Calculated properties

- wurtzite AlN in P63mc, Zr on Al's site next to Zr on Al's site, charge +1, spin 1/2, about Cs symmetry, nucleus: Al with 4 N at 1.86 to 1.90 Å, 3.15 Å from the atom with the most spin, mean of 2 alike: r2SCAN on HSE06 geometries ²⁷Al quadrupolar coupling constant -3.79 MHz, spin-up minus spin-down electron count in the atom's Voronoi cell 0.004 electrons